Calculated properties

r2SCAN+rVV10 predicts that a shorted capacitor of polar (Pca21) HfO2 (111) between Ag(111) electrodes (6 cation planes thick, fcc Ag strained to fit the film, abrupt single-domain model, polarization counted from cubic fluorite) (remark: not checked against measurements; the electrode is strained by up to 7.0%; an electrode reconstructed) has a fraction of the bulk out-of-plane polarization retained at the center of the film of 82 %. DFT (r2SCAN) gives Ta on Al's site in luzonite Ga3AlAs4 (P-43m) (an ordered alloy) (remark: the spin is unsure) a number of unpaired electrons in the +2 charge state of 0.0, a number of unpaired electrons in the +1 charge state of 1, a number of unpaired electrons in the 0 charge state of 2, a m_loc(Ta), q = +1, PAW-sphere projection of 0.64 μB and a m_loc(Ta), q = 0, PAW-sphere projection of 1.17 μB. DFT (r2SCAN) predicts that a regular Ge-Ge bond + H near the GeO2/Ge(001) interface (model 2) (d_int = 0.0 Å (in Ge, from interface #1)) (remark: one site in one model; not checked against measurements) has a binding energy of H relative to a free H atom (positive if bound), charge state 0 before and after binding of 1.10 eV. LC-ωPBE-D3(BJ)/SMD//B3LYP-D4 with no outer waters predicts that the aqueous conversion of [Al(C8H4O4)(H2O)4]⁺ (octahedral, singlet, ligand bound by 2 carboxyl O) to [Al(C8H5O4)(OH)(H2O)4]⁺ (octahedral, singlet, ligand bound by 1 carboxyl O, protonated at carboxyl O) (balanced by liquid water; ligand, in any protonation state: phthalate) (remark: not checked against measurements) has a standard-state Gibbs free energy change (25 °C) of 20.1 kJ mol⁻¹. LAK on r2SCAN geometries gives an O atom (bonded to 3 Ga; 3.37 Å from the defect) at an O vacancy (charge +2; the missing O was bonded to 1 In and 2 Ga; nearest metals In at 2.4 Å, Ga at 2.9 Å, In at 3.3 Å, Ga at 3.4 Å and Ga at 3.5 Å) in amorphous In-Ga mixed oxide with a molar In-to-Ga ratio of 1:1 (remark: such values missed their lab check; a learned potential made the glass; includes a lasting rearrangement of the glass) a ¹⁷O quadrupolar coupling constant C_Q of 4.83 MHz. RPBE gives a periodically ordered alloy containing 1 Si_N per 8 N lattice sites in TiN (titanium nitride) (Fm-3m) (neutral Ti8N7Si cell of symmetry Fm-3m, in tension along [100], other stresses relaxed) (remark: not checked against measurements; earlier instabilities weren't tested; the pure host has one before its peak) an ideal tensile strength (ITS, first local maximum in true stress) of 24.5 GPa, an engineering tensile strain at peak stress of 15 % and a Δσ_ideal/σ_ideal(pure host) of -7.2 %. RPBE//rev-vdW-DF2 predicts that O2* → 2 O* over hfac-covered Ir(111) at an hfac density of 1.9 nm⁻² (1.61 nm² cell, hfac: hexafluoroacetylacetonate) (remark: any barrier to entering the layer is left out) has an apparent activation energy relative to the gas-phase reactant of -0.41 eV. r2SCAN+rVV10 gives monoclinic (P21/c) HfO2 with Mg on 3.12% of the cation sites and W on 3.12% of the cation sites (stress-free, one quasi-random Hf30MgWO64 cell) a mean strain-clamped static permittivity, electronic plus ionic of 17.8, a smallest eigenvalue of the static εr tensor at zero strain change of 14.5, an intermediate principal component of the static permittivity tensor (clamped) of 18.6 and a largest principal static dielectric constant at fixed strain of 20.3. DFT (PBEsol) gives Sn at the coincidence interface of Ir(111) with β-Si3N4(0001) (one solute atom per 1.60 nm², matched at 25:3 surface cells, rotated by 30°, Si3N4 strained by 3.2% and 3.2%) (remark: the same calculation in r2SCAN missed its lab check; an idealized interface, with no sites tried inside the Si3N4; the fracture surfaces are metastable) a change in Griffith work of interfacial separation per solute atom (Rice-Wang, negative if embrittling), solute on the iridium fracture surface of -0.57 eV. DFT (r2SCAN) gives the C vacancy near the interface of a SiO2 layer on 4H-SiC(1-100) (5.6 Å into the 4H-SiC from interface 2, at a site bonded to 4 Si, Fermi level at the VBM of 4H-SiC, against graphite) (remark: one site in one model; not checked against measurements) an E_form(q = +2) of 2.40 eV, an E_form(q = +1) of 3.53 eV, an E_form(q = 0) of 4.93 eV, an E_form(q = -1) of 7.14 eV and an E_form(q = -2) of 9.50 eV. r2SCAN+rVV10 gives tungsten at the zinc position in ordered Mg0.5Zn0.5Se (P-4m2) (atomically ordered alloy) (remark: this charge state isn't settled) a Q_Bader(W), q = +1 of 1.19 e. G0W0@ωB97X-D3(BJ)//ωB97X-D3(BJ) predicts that gaseous RhOF (name: fluorooxorhodium) (remark: not checked against measurements) has an EB of occupied level 1 (numbered from the HOMO, degenerate levels grouped) of 10.4 eV, an EB of occupied level 2 (numbered from the HOMO, degenerate levels grouped) of 11.1 eV, an EB of occupied level 3 (numbered from the HOMO, degenerate levels grouped) of 11.8 eV, an EB of occupied level 4 (numbered from the HOMO, degenerate levels grouped) of 12.4 eV, an EB of occupied level 5 (numbered from the HOMO, degenerate levels grouped) of 12.8 eV and an EB of occupied level 6 (numbered from the HOMO, degenerate levels grouped) of 13.2 eV. DD-RSH-CAM predicts that Mn on Mo's site in 2H-MoSe2 (P63/mmc) (remark: less sure for a partly filled d or f shell; a charge may not be stable; this method missed its lab check) has a (0/1+) donor level above the valence band of 0.32 eV, a (0/1+) donor level below the conduction band of 1.06 eV, a (1-/0) acceptor level above the valence band of 0.43 eV and a (1-/0) acceptor level below the conduction band of 0.96 eV. rev-vdW-DF2 predicts that the reaction SiH3CH3* → CH3* + SiH3* on Co/Si-terminated CoSi(100) precovered with 1.9 (EtCp) per nm² (supercell area of 1.56 nm²) (remark: this method missed its lab check on clean surfaces' barriers) has an ETS − E(separately adsorbed products) of 1.11 eV and an apparent activation energy relative to the gas-phase reactant of -0.22 eV. r2SCAN+rVV10 gives hydroxylated monoclinic ZrO2(001) with 7.5 μ-OH per nm², after adsorbing 0.9 HF/nm² (1.07 nm² supercell) a valence-band maximum (VBM) of the upper half-slab on the absolute vacuum scale of -7.14 eV and a conduction band edge of the slab's upper half on the absolute (vacuum) scale of -2.77 eV. r2SCAN molecular dynamics gives the recoil ejection of Cu from the surface of initially bare Cu(111), then modified (added F: 9.1 per nm²) (kick along the outward normal to the Cu atom, which has 9 Cu-Cu and 2 Cu-F bonds to the surface and lies 1.33 Å below the highest atom, 0.66 nm² cell at 0 K, one trajectory after a recoil of 5.908 eV) (remark: may be off, as the trajectory didn't conserve energy well) a restoring force on Cu at 13.79 fs of 1.74 eV/Å, a restoring force on Cu at 25.24 fs of 1.50 eV/Å, a restoring force on Cu at 39.91 fs of 0.96 eV/Å, a restoring force on Cu at 55.65 fs of 1.27 eV/Å, a restoring force on Cu at 70.11 fs of 1.38 eV/Å and a restoring force on Cu at 89.39 fs of 1.11 eV/Å. DD-r2SCAN predicts that Hf on Al's site next to Sr on La's site in rhombohedral LaAlO3 (R-3c) (in its lowest form at each charge) (remark: rough, as the host's stress is far from linear; the supercell may bias an open shell's anisotropy; not checked against measurements) has a P_min (q = +2, EF at VBM), lowest principal value of the elastic dipole tensor Pij (P > 0 for expansion) of 17.6 eV, an intermediate principal value of the force dipole tensor (elastic dipole, positive for dilation of the crystal) in the +2 charge state, EF at the valence band top of 23.6 eV and a highest principal component of the elastic dipole tensor, P_max (charge state +2, Fermi level at the valence band maximum, positive for expansion of the host) of 28.9 eV. PBE0-D3(BJ)//ωB97X-D3(BJ) predicts that the gas-phase ion-pair formation e⁻ + Si(GeH3)(NMe2)3 → Si(NMe2)3⁺ + GeH3⁻ + e⁻ (remark: not checked against measurements) has an Eth (thermochemical, 0 K) of 6.54 eV. hybrid DFT (HSE06) gives Ge on Ga's site next to Mn on Ga's site in wurtzite GaN (P63mc) (in its lowest form at each charge) (remark: not checked against measurements) a relaxation volume (charge state +1, electron reservoir at the VBM) of 0.5 Å^3, a relaxation volume (charge state +1, electron reservoir at the CBM) of 6.6 Å^3, a dE_f/dε_∥ ((001) biaxial strain, tension positive, charge state +1, EF = E_VBM) of -96 meV/%, a lowest slope of formation energy vs. tensile strain among defect orientations, uniaxial stress along [100], charge +1, Fermi level at the valence band maximum of -40 meV/% and a maximum strain derivative of the defect formation energy over orientations, uniaxial tension along [100], charge state +1, Fermi level at the VBM of -24 meV/%. DFT (r2SCAN) gives chromium interstitial in amorphous InGaZnO4 (total cell charge +3, mean over cells of the lowest-energy site) (remark: this method missed its lab check; a learned potential made the glass) a distance from Cr to its nearest neighbor of 1.90 Å. DD-r2SCAN + one-dimensional multiphonon theory with HSE06 coupling predicts that Na on Zn's site next to a vacancy of O in wurtzite ZnO (P63mc) (net spin 0 μB at charge +1 and 1 μB at charge 0) (remark: one charge is never the lowest (negative U); such values missed their lab check badly, and real capture can be far faster) has a hole-capture cross section of the 0 charge state at 300 K, direct multiphonon process of 2.9e-22 cm². LDA on r2SCAN+rVV10 geometries gives a Pca2_1 Hf0.5Zr0.5O2 (011) slab in vacuum (8 cation layers) (Ps along c, interleaved Hf and Zr atomic layers, double-sided H2O adsorption, 2 per side per 37 Å² cell) (remark: the same calculation in r2SCAN+rVV10 missed its lab check; includes the effect of the field from its faces' net charge; the bare film is only metastable; it may have no barrier to the lower form; only metastable) an adsorption energy per H2O relative to the bare film (negative if favorable) of -1.924 eV. DFT (r2SCAN) predicts that In on Ge's site next to interstitial F in diamond-cubic Ge (Fd-3m) (at the measured lattice, charge 0, C1 but nearly Cs symmetry, local vibrational mode: the highest of 2, mainly a stretch of Ge-F) (remark: the cell may be too small) has a harmonic vibrational frequency of 549 cm-1 and a vibrational wavenumber in the harmonic approximation using a cell with 64 sites and a single k point of 544 cm-1. DFT (r2SCAN) gives yttrium at the molybdenum position in MoP (molybdenum phosphide) (P-6m2) (remark: not checked against measurements) a solution energy of Y relative to bulk Y and bulk Mo of 0.45 eV. BEEF-vdW + harmonic transition-state theory on rescaled rev-vdW-DF2 geometries and vibrations gives diffusion of subsurface S toward the Si-terminated PtSi(011) surface (in the b < a < c setting, S surface density 1.3 atoms/nm², from the most stable site in the top 2.37 Å to the most stable adsorbed site) (remark: not checked against measurements; a host atom moved far off its site; metastable, as a structure with a displaced host atom lies lower; the saddle leads to a state with a displaced host atom) a log10 k (k in s⁻¹) at 200 °C of 12.5, a log10 k (k in s⁻¹) at 300 °C of 12.6 and a log10 k (k in s⁻¹) at 400 °C of 12.7. LAK ΔSCF on r2SCAN geometries predicts that a Ga atom (neighbours O at 1.82, 1.85, 1.88 and 1.88 Å; nearest metal Zn at 2.81 Å) in amorphous In-Ga-Zn-O (In:Ga:Zn = 1:4:1) (defect-free quenched configuration #6) (remark: not checked against measurements; a learned potential made the glass) has a ΔBE(Ga 2p) relative to the Ga mean in the defect-free film of -0.15 eV. rev-vdW-DF2 on r2SCAN+rVV10 geometries predicts that the reaction Se-Se + HBr → Se-Br + H-Se of one molecule with one Se-Se bond in amorphous GeSe2 (mean over 3 typical bonds) (remark: barely checked against measurements; a learned potential made the glass; probably about 0.2 eV too low, to judge by coupled cluster on molecules; many such bonds gave no path; at some sites the attacked bond doesn't fully break) has an activation energy Ea from the lowest-energy pre-reaction state at the bond of 1.21 eV. RPBE gives Ni3Al (Pm-3m) (L12 structure, in tension along [110], other stresses relaxed) a true stress σ at a tensile strain of 10% of 8.63 GPa. ωB97M-V//ωB97X-D3(BJ) gives the gas-phase dissociation W(CO)5(py) → W(CO)4(py) + CO (py: pyridine) (remark: not checked against measurements) a 0 K bond dissociation energy of 1.71 eV. DFT (r2SCAN) predicts that a Zn atom (neighbours O at 1.98, 1.98, 2.00 and 2.04 Å; nearest metal In at 3.10 Å; 2.34 Å from the defect) at interstitial H (charge +1; as a hydroxyl; nearest metals Zn at 2.3 Å, Zn at 2.3 Å, In at 2.5 Å, In at 2.6 Å and In at 2.7 Å) in amorphous In-Zn mixed oxide with a molar In-to-Zn ratio of 5:1 (remark: not checked against measurements; a learned potential made the glass; without the cell's charged background, about 0.2 eV higher per unit of positive charge; with the core hole its sign may differ) has a Zn 1s binding energy shift without final-state effects, relative to the Zn average in the defect-free film of 0.47 eV and an initial-state Zn 1s core-level shift (CLS) from the same atom's binding energy in the pristine structure of 0.44 eV. DD-PBE0 predicts that oxygen interstitial (O_i) in a-In-Ga-Zn-O with In:Ga:Zn = 2:3:1 (site hosting a peroxo group at defect charge 0, one O neighboring Ga at 2.09 Å and In at 2.26 and 2.42 Å, its partner In at 2.18 and 2.28 Å, Fermi level at the bottom of the conduction band, with respect to 1/2 O2) (remark: a learned potential made the glass; not checked against measurements, and a related check on crystals missed; one site in one model; includes a lasting rearrangement of the glass) has an E_form, charge state -2 of -2.44 eV. rev-vdW-DF2 with HSE06 band edges gives Ni on In's site in InAlP2 (P-4m2) (with the pure elements as reservoirs) (remark: not checked against measurements) a formation energy ΔEf with the Fermi level at the center of the bandgap of 1.20 eV and a favoured charge state with the Fermi energy at the middle of the band gap of -1 e.